First-principles data

Crystal; Space group; Case; Theory; Remark; Result
ZrSiO4; I41/amd; interstitial Ar; DFT (r2SCAN); the guest may have taken a host atom's site; Bader charge of the Ar atom (defect charge +2) 0.00 e
hexagonal BN; -; Ar_i defect; r²SCAN+rVV10; -; Bader charge of the Ar atom (defect charge 0) -0.04 e